DFT results

CaSrNI (P-6m2, no. 187), P3m1 ordered phase, 0% dissimilar pairs by PET-OMat-S (machine-learned potential) => ΔE relative to the P63mc configuration 1.391 meV atom⁻¹
ZnInCsSe2 (Cmme, no. 67) by HSE (remark: doubtful: it includes the strain energy of another functional's geometry) => formation enthalpy -0.75 eV atom⁻¹
NiCO3 (R-3c, no. 167), +2% strain along [1-100], no Poisson relaxation by GGA-PBEsol (remark: not the ground state; doubtful) => average electron effective mass 2.47 m₀
Ga4SeS3 (C2/m), C2/m order with 44% unlike pairs by r2SCAN+D3(BJ) => ΔE relative to the Cm configuration -1.225 meV atom⁻¹
InGaPSb (Pmmm) by GGA-PBEsol => atomic volume 20.9 Å³ per atom
GeH3Cl (Cmc2_1, no. 36), pressurized to 3 GPa by r2SCAN+D3(BJ) => average electron effective mass 0.49 m₀
C6F4Cl2 (P2_1/c, no. 14) by DFT-LDA (remark: doubtful: it includes the strain energy of another functional's geometry) => formation enthalpy -0.67 eV atom⁻¹
Fe2InSe2 (I4/mmm) by r2SCAN-L => electronic density of states near the Fermi level (within about 0.2 eV) 0.430 states/eV per atom, spin polarization near the Fermi level 39.25 %, highest spin moment of any atom 2.695 μ_B